Simulation summary

Q: What does r2SCAN meta-GGA give for Y5Cu3 (P4/mmm)?
A: The 450 nm reflectance is 38 %, the 550 nm reflectance is 53 %, the 633 nm reflectance is 60 % and the 650 nm reflectance is 61 %.

Q: What does r2SCAN meta-GGA give for Al4Nb3Ti (Pmn2_1)?
A: The 450 nm reflectance is 52 %, the 550 nm reflectance is 53 %, the 633 nm reflectance is 55 % and the 650 nm reflectance is 55 %.

Task: estimate the r2SCAN+rVV10 result for CuCa (R-3m).
Answer: 450 nm reflectance 48 %, 550 nm reflectance 71 %, 633 nm reflectance 75 % and 650 nm reflectance 75 %

Task: estimate the r2SCAN meta-GGA result for Sn5PdLa (P4/mmm).
Answer: 450 nm reflectance 64 %, 550 nm reflectance 68 %, 633 nm reflectance 70 % and 650 nm reflectance 70 %

Q: What does r2SCAN+rVV10 give for PtNi3Se8 (R-3m)?
A: The 450 nm reflectance is 49 %, the 550 nm reflectance is 49 %, the 633 nm reflectance is 51 % and the 650 nm reflectance is 50 %.

Task: estimate the r2SCAN meta-GGA result for Al9Ni2 (P2_1/c).
Answer: 450 nm reflectance 73 %, 550 nm reflectance 72 %, 633 nm reflectance 70 % and 650 nm reflectance 70 %

Task: estimate the r2SCAN meta-GGA result for AlZnNi6 (P-6m2).
Answer: 450 nm reflectance 60 %, 550 nm reflectance 66 %, 633 nm reflectance 68 % and 650 nm reflectance 68 %

Task: estimate the r2SCAN meta-GGA result for LaNi9Si2 (I41/amd).
Answer: 450 nm reflectance 59 %, 550 nm reflectance 64 %, 633 nm reflectance 66 % and 650 nm reflectance 66 %

Task: estimate the r2SCAN meta-GGA result for GaCuBa (P2_13).
Answer: 450 nm reflectance 53 %, 550 nm reflectance 56 %, 633 nm reflectance 56 % and 650 nm reflectance 58 %

Task: estimate the r2SCAN meta-GGA result for PtCa2Ba (Cmcm).
Answer: 450 nm reflectance 39 %, 550 nm reflectance 53 %, 633 nm reflectance 57 % and 650 nm reflectance 58 %

Task: estimate the r2SCAN meta-GGA result for Sr2HfZrAs4 (P2/m).
Answer: 450 nm reflectance 26 %, 550 nm reflectance 41 %, 633 nm reflectance 44 % and 650 nm reflectance 44 %

Q: What does r2SCAN meta-GGA give for Sn3AlAu4Ba2 (P-4m2)?
A: The 450 nm reflectance is 49 %, the 550 nm reflectance is 56 %, the 633 nm reflectance is 54 % and the 650 nm reflectance is 54 %.